First-principles data

- hydroxylated α-cristobalite SiO2(101) (single silanols, 4.9 OH/nm²), band of the scissor of CH2 bonded to C and Si (one mode per cell) at the reacting site after the step O-H* + Si(nPr)(OMe)3 → O-Si(nPr)(OMe)2* + MeOH, cell area 1.6 nm²: rev-vdW-DF2 (remark: not checked against measurements; the product may have lower forms) IIR per cell (E ⊥ surface) 4.4 km/mol
- Si(111), with one Cl on each top Si atom, band of the Si-Cl stretch of Cl bonded to Si (mixed with the motion of the slab's own bonds; one mode per cell), 1.2 nm² cell: r2SCAN+rVV10 (remark: not checked against measurements; this method's intensities are noisy on Si and Ge, and weak ones by twofold or more) IIR per cell (E ⊥ surface) 79 km/mol
- β-Si3N4(0001) (NH2: 6.0 nm⁻², NH: 6.0 nm⁻²), band of the Mo-N stretch of N bonded to Mo and Si (mixed with the Si-N stretch of N bonded to Mo and Si; one mode per cell) at the reacting site after the step N-MoCl4* + NH3 → N-MoCl3(NH2)* + HCl (earlier: MoCl5 binds at N-H and loses Cl as HCl; one surface proton had also moved), cell area 1.5 nm²: DFT-PBEsol (remark: not checked against measurements; the product may have lower forms) IIR per cell (E ⊥ surface) 250 km/mol